First-principles data

Formula	Case	Theory	Remark	Result
splitting of surface-bound C<sub>2</sub>H<sub>2</sub> into surface-bound CHC and one hydrogen adatom on the silicon/titanium-terminated (131) face of C54 TiSi<sub>2</sub> (a-axis shortest, c-axis longest)	-	harmonic transition-state theory on optB88-vdW//rev-vdW-DF2	the same calculation in rev-vdW-DF2 missed its lab check on barriers	log10(k<sub>1</sub>/s⁻¹), forward step, T = 200 °C 0.5; log10(k<sub>1</sub>/s⁻¹), forward step, T = 300 °C 2.8; log10(k<sub>1</sub>/s⁻¹), forward step, T = 400 °C 4.5; base-10 logarithm of the per-site reverse rate constant in s⁻¹ at 300 °C and unit coverages 6.6; log10 of the reactive sticking coefficient at 300 °C 0.0
the reaction SiF2I2* → SiFI2* + F* on Ni/Si-terminated NiSi(010) (axes b < a < c)	-	harmonic transition-state theory on RPBE//rev-vdW-DF2	the path may rise further; only an estimate, as no saddle converged; the reactant is unbound in this method, so this means little	log10(k<sub>1</sub>/s⁻¹), forward step, T = 200 °C 8.5; log10(k<sub>1</sub>/s⁻¹), forward step, T = 300 °C 9.1; log10(k<sub>1</sub>/s⁻¹), forward step, T = 400 °C 9.5
Langmuir–Hinshelwood reaction between HfF<sub>2</sub>* and H* giving HfF* and HF* on Si-terminated HfSi(210) (axis convention b < c < a)	-	harmonic transition-state theory on RPBE//rev-vdW-DF2	-	log10 of the forward rate constant in s⁻¹ at 200 °C, per site at unit coverages -9.4; log10 of the forward rate constant in s⁻¹ at 300 °C, per site at unit coverages -5.2; log10 of the forward rate constant in s⁻¹ at 400 °C, per site at unit coverages -2.3; base-10 logarithm of the per-site reverse rate constant in s⁻¹ at 300 °C and unit coverages 10.6
Si<sub>3</sub>H<sub>8</sub>* → SiH<sub>3</sub>SiHSiH<sub>3</sub>* + H* on NbSi<sub>2</sub>(10-12), Si-terminated, 7.8 CH<sub>3</sub>O nm⁻² precoverage	periodic surface cell of 1.53 square nanometres	harmonic transition-state theory on RPBE//rev-vdW-DF2	the surface itself rearranges; an adsorbed state may be short-lived; it may split as it lands; the barrier may be too low, as DFT didn't follow the whole path; the reactant is unbound in this method, so this means little	log10(k<sub>1</sub>/s⁻¹), forward step, T = 200 °C -14.4; log10(k<sub>1</sub>/s⁻¹), forward step, T = 300 °C -9.8; log10(k<sub>1</sub>/s⁻¹), forward step, T = 400 °C -6.6
Co(tmeda)Cl<sub>2</sub>* + SiI<sub>3</sub>* -> Co(tmeda)Cl* + SiClI<sub>3</sub>* on the Co/Si-terminated (110) surface of CoSi<sub>2</sub>	tmeda: tetramethylethylenediamine	harmonic transition-state theory on r2SCAN+rVV10//rev-vdW-DF2	the same calculation in rev-vdW-DF2 missed its lab check on barriers; close to its periodic image, so may depend on the cell's size; only an estimate, as no saddle converged	log10 of the forward rate constant in s⁻¹ at 200 °C, per site at unit coverages 7.0; log10 of the forward rate constant in s⁻¹ at 300 °C, per site at unit coverages 8.2; log10 of the forward rate constant in s⁻¹ at 400 °C, per site at unit coverages 9.0; base-10 logarithm of the per-site reverse rate constant in s⁻¹ at 300 °C and unit coverages 13.1
surface reaction WO<sub>2</sub>Cl<sub>2</sub>(ad) → WO<sub>2</sub>Cl(ad) + Cl(ad) on the Si termination of tetragonal WSi<sub>2</sub>(112) in the presence of preadsorbed Si (14.5 atoms per nm²)	periodic surface cell of 1.24 square nanometres	harmonic transition-state theory on r2SCAN+rVV10//rev-vdW-DF2	the same calculation in rev-vdW-DF2 missed its lab check on clean surfaces' barriers; the surface itself rearranges; the search may have missed a lower arrangement of the layer; may be too fast, as any rise to the separated fragments isn't counted	log10(k<sub>1</sub>/s⁻¹), forward step, T = 200 °C 10.3; log10(k<sub>1</sub>/s⁻¹), forward step, T = 300 °C 10.5; log10(k<sub>1</sub>/s⁻¹), forward step, T = 400 °C 10.7
surface reaction CH<sub>3</sub>NCHCCH<sub>2</sub>* → CH<sub>2</sub>CCHNCH<sub>2</sub>* + H* over θ-CuAl<sub>2</sub>(101) (Al/Cu termination)	-	harmonic transition-state theory on RPBE//rev-vdW-DF2	-	log10(k<sub>1</sub>/s⁻¹), forward step, T = 200 °C -1.2; log10(k<sub>1</sub>/s⁻¹), forward step, T = 300 °C 1.2; log10(k<sub>1</sub>/s⁻¹), forward step, T = 400 °C 2.9; base-10 logarithm of the per-site reverse rate constant in s⁻¹ at 300 °C and unit coverages 8.4
Ir(cyclo[CCH<sub>2</sub>CH<sub>2</sub>CHCHCH<sub>2</sub>CH<sub>2</sub>CH])(a) → Ir(a) + cyclo[CCH<sub>2</sub>CH<sub>2</sub>CHCHCH<sub>2</sub>CH<sub>2</sub>CH](a) on the Ir(211) facet precovered by O at 3.7 per nm²	periodic surface cell of 1.09 square nanometres	harmonic transition-state theory on r2SCAN+rVV10//rev-vdW-DF2	the same calculation in rev-vdW-DF2 missed its lab check on clean surfaces' barriers; no saddle, and the path may rise further	log10(k<sub>1</sub>/s⁻¹), forward step, T = 200 °C -14.6; log10(k<sub>1</sub>/s⁻¹), forward step, T = 300 °C -9.8; log10(k<sub>1</sub>/s⁻¹), forward step, T = 400 °C -6.5; base-10 logarithm of the per-site reverse rate constant in s⁻¹ at 300 °C and unit coverages -1.4